Calculated properties

PBE predicts that the (11-20) surface plane of AgAl (R-3m) (t_film = 10.4 Å) has a workfunction of 4.2 eV. PBE gives the (110) surface of ZrNbCN (P4/mmm) (9.1 Å film) a workfunction of 3.0 eV. PBE predicts that the (010) surface plane of ordered CoP0.5As0.5 (Pmn21) (t_film = 15.6 Å) has a workfunction of 4.6 eV. optB88-vdW predicts that the (11-20) surface plane of BaAg2Ga (R-3m) (t_film = 4.6 Å) has a workfunction of 2.8 eV.